First-principles data

Crystal; Case; Theory; Remark; Mean bond length in cation plane 1 from each surface, averaged over both sides [Å]; Mean bond length in cation plane 2 from each surface, averaged over both sides [Å]; Mean bond length in cation plane 3 from each surface, averaged over both sides [Å]
a free-standing (100) film of 6 cation layers cut from antipolar orthorhombic (Pbca) Hf0.5Zr0.5O2; indexed on a 10.0 × 5.2 × 5.1 Å cell, Hf and Zr in alternate planes, bare; r2SCAN+rVV10; not checked against measurements; 2.080; 2.137; 2.144